Formula  Symmetry  System  Functional  Remark  Result
Ir₈In  No. 139  (110) slab, 11.6 Å thick layer  r2SCAN  -  density of states N(E) averaged over approximately EF ± 0.2 eV 1.150 states/eV per atom
Sr₃WO₆  No. 14  substitutional Mg impurity at the Sr site (8-fold site), with 16.7% magnesium  HSE06  -  calculated largest gap near EF 4.624 eV; calculated gap between the highest occupied and lowest unoccupied levels 4.624 eV
CoNiCu₃Al₅  No. 99  (110) slab, 4.1 Å thick layer  PBEsol  doubtful  degree of spin polarisation around EF -9.93 %
ordered Sr₀.₅Ca₀.₅ZnSi  No. 164  (112̄0) slab, 8.4 Å thick layer  PBEsol  doubtful: this method may have relaxed the cell to another structure than the given one  density of states N(E) averaged over approximately EF ± 0.2 eV 0.145 states/eV per atom
VSn₂Se₆  No. 162  ultrathin sheet, layer count 1  PBEsol+DMFT  -  max. long-lived d moment (PM state) 0.581 μB; maximum instantaneous local moment of a d shell 1.878 μB; m*/m_band 1.361
NaRuBi₂O₆  No. 14  -  HSE06  not the ground state  length of lattice vector a 5.440 Å; unit-cell edge length b 6.232 Å; unit-cell edge length c 9.759 Å; ρ 7.710 g cm⁻³; mean NN distance 2.042 Å; lattice angle β of the conventional cell 123.8 °
Zr4ZnGaC2  P-6m2  -  PBEsol  -  lowest zone-center optical phonon frequency (negative if imaginary) 51.09 cm-1
In₄GaNAs₄  No. 82  (100) slab, 13.6 Å thick layer  PET-OMat-S (machine-learned potential)  -  γ_surf 0.73 J/m2